## trigonal Al9Co4Ca2Si5(0001) surface (space group P-3m1), different surface termination, without spin polarization
r2SCAN meta-GGA results
surface energy: 1.3 J/m2

## L10 PtV(112) surface
GGA-PBE results
surface energy: 2.5 J/m2

## trigonal CaLi2O2 (space group P-3m1)
r2SCAN meta-GGA results
mean energy of the longitudinal polar phonons: 77 meV

## hexagonal Au2Ba (space group P6/mmm)
GGA-PBE results
net moment: 0.0 μB/atom

## orthorhombic AuTh2Ge3(110) surface (space group Imm2)
r2SCAN+rVV10 results
surface energy: 1.1 J/m2

## BaRh2 (space group I41/amd)
GGA-PBEsol results
net moment: 0.0 μB/atom

## tetragonal Th4BaN5 (space group P4/nmm)
r2SCAN+rVV10 results
volume: 18 Å³/atom

## rhombohedral Sn2MgCaO6 (space group R3)
r2SCAN meta-GGA results
volume: 12 Å³/atom

## rhombohedral PbP2O7 (space group R-3)
r2SCAN+rVV10 results
density: 4.50 g/cm³
energy above competing phases: 40 meV/atom
cohesive energy: 4.98 eV/atom

## monoclinic Ba2P7I (space group P2_1/m)
HSE06 hybrid DFT results
calculated band gap: 2.3 eV

## Pr2Pt4P3 (space group I-4m2)
r2SCAN meta-GGA results
density: 11.50 g/cm³
energy above competing phases: -18 meV/atom
states at Fermi level: 0.23 per eV per atom

## GaN: GaN with 1 C and 3 F added, in charge state −1, structure 375795
Our DFT code (PBEsol) results
energy from the start: 0.20 eV

## surface made up of NC–Si–O–Si–F dimer units
VASP (PBE, initial state) results
N 1s shift: -0.89 eV

## [VV]⁰ point defect in the 3C polytype of SiC at (+2, +2, +1.5) percent strain
ΔSCF r2SCAN results
zero-phonon line: 0.9409 eV

## orthorhombic CaGa2O4 (calcium gallate) (space group Cmcm)
r2SCAN meta-GGA results
density: 5.58 g/cm³
energy above competing phases: 53 meV/atom
cohesive energy: 5.14 eV/atom

## hexagonal SnPt2Gd (space group P6_3/mmc)
r2SCAN meta-GGA results
remark: the magnetic order is undecided
largest atomic moment: 7.06 μB
magnetisation: 1.02 T
size of the spin polarisation at Fermi level: 5 %
lead of parallel spins over the best other order: 1 meV per magnetic atom

## larnite (C2S)
G0W0 with the Bethe-Salpeter equation (from r2SCAN) results
calculated optical gap by G0W0 and the Bethe-Salpeter equation: 7.15 eV
energy of the lowest direct exciton by G0W0 and the Bethe-Salpeter equation: 7.15 eV
calculated binding energy of the exciton that the optical gap counts: 0.69 eV

## RuAl3 (space group P42/mnm)
r2SCAN meta-GGA results
energy of formation: -0.5 eV/atom

## orthorhombic BeZnTe2 (space group Pna2_1)
HSE06 hybrid DFT results
calculated band gap: 2.8 eV

## tetragonal HgPd2Sc2 (space group P4mm)
r2SCAN+rVV10 results
volume: 19 Å³/atom

## KTh2C2Te2 (space group C2/m)
r2SCAN+rVV10 results
net moment: 0.0 μB/atom

## tetragonal MgAcSi(001) surface (space group P4/nmm)
r2SCAN meta-GGA results
work function: 2.9 eV

## FER zeolite (SiO2) at 3 bar and 270 K
PBE-D3(BJ) results
energy above the quartz form: 10.3 kJ/mol per T

## Rh/Ru/Ir(111) (ε = −0.2%, T = 50 °C)
RPBE results
d-band centre: -1.79 eV
lowest exchange energy with the second layer: 0.44 eV
CO adsorption energy: -1.49 eV